First-principles data

formula; space group; case; functional; result; lab value
MgP2 (magnesium phosphide); #36; -; r²SCAN; calculated least direct gap 1.36 eV; -
Li3MnAl3O7 (lithium manganese aluminum oxide); #160; -; HSE06; "calculated least direct gap 3.25 eV; density 3.74 g/cm³; energy above competing phases 52 meV/atom"; -
NaLiCuOF2; P21/c; -; r²SCAN; calculated least direct gap 1.00 eV; -
Sr3Co2O5Br2; #64; -; HSE06+D3; "calculated least direct gap 3.08 eV; density 5.39 g/cm³; energy above competing phases 4 meV/atom"; -
wurtzite beryllium selenide; -; -; HSE06; calculated least direct gap 4.98 eV; BeSe (zincblende, F-43m): smallest direct gap = 5.5 eV (direct gap at zone centre)
GaRhF6; P21/c; -; r²SCAN; calculated least direct gap 2.11 eV; -
La2YCuO5 (lanthanum yttrium copper oxide); #12; -; r²SCAN; calculated least direct gap 2.14 eV; -
AcBiOTeS; #129; -; HSE06; calculated least direct gap 0.90 eV; -
BaCu3O4 (barium copper oxide); #65; -; HSE06; "calculated least direct gap 3.32 eV; density 5.41 g/cm³; energy above competing phases -20 meV/atom"; -
CaScAlSiO6; #14; -; HSE06; calculated least direct gap 7.03 eV; -
RbTlGe2Te3; P213; no spin; r²SCAN+rVV10; calculated least direct gap 1.50 eV; -
CsNa3TiSe4 (cesium sodium titanium selenide); #215; -; HSEsol; "calculated least direct gap 3.48 eV; calculated band gap with spin-orbit coupling 3.23 eV; density 2.82 g/cm³; energy above competing phases 11 meV/atom"; -